BEEF-vdW predicts that a neutral vacancy on the Pd sublattice (VPd) in LaPdMnGe$_{2}$ (lanthanum palladium manganese germanide) in I$\bar{4}$m2 (supercell size: 25 atoms) has an average DOS within approximately ±0.4 eV of the Fermi level of 0.541 states/eV per atom, a spin polarisation in the vicinity of the Fermi level of -1.02 %, a net magnetic moment of the simulation cell (spin only) of 18.99 μ_B and a largest on-site spin moment of 3.588 μ_B.
DFT (PBEsol) predicts that a substitutional Cd impurity at the Al site (CdAl) (12-fold site) in Ca-Rh-Al compound CaRhAl$_{5}$ in P4/mmm (on 1 of 20 sublattice sites) has an average DOS within approximately ±0.4 eV of the Fermi level of 0.368 states/eV per atom.